At the MACE-MPA-0 (machine-learned potential) level, Sn2Fe3Nb2 (space group R3m, No. 160) shows a ΔE_f of -0.11 eV/atom. At the MS1 level, Au2KCs3P2 (space group Pm, No. 6) shows a ΔE_f of -0.49 eV/atom. According to vdW-DF-C09, MgZrCu4 (space group F-43m) (remark: doubtful: it includes the strain energy of another functional's geometry) has a ΔE_f of -0.16 eV/atom. At the LDA level, Bi2Sb2STe5 (space group R3m, No. 160) (remark: doubtful: it includes the strain energy of another functional's geometry) shows a ΔE_f of -0.20 eV/atom. According to PBEsol, Cd3Be2SeS4 (space group Cm, No. 8) has a ΔE_f of -0.73 eV/atom. At the PBEsol level, Mg2SrBa2P4 (space group C2/m, No. 12) shows a ΔE_f of -1.01 eV/atom. At the MACE-MPA-0 (machine-learned potential) level, Rh2MgO6 (space group P-31m, No. 162) shows a ΔE_f of -1.17 eV/atom. At the r2SCAN level, Fr2MoAgI6 (space group Fm-3m) shows a ΔE_f of -1.05 eV/atom. At the HSE06 level, AgPdSc2 (space group P4/mmm, No. 123) shows a ΔE_f of -0.67 eV/atom. At the PBEsol level, Al2InBNP3 (space group Cm) shows a ΔE_f of -0.32 eV/atom. At the SevenNet-l3i5 (machine-learned potential) level, YMg2SbO6 (space group R-3, No. 148) shows a ΔE_f of -2.50 eV/atom. At the r2SCAN level, Hg2CdSSe2 (space group Cmc2_1, No. 36) shows a ΔE_f of -0.42 eV/atom.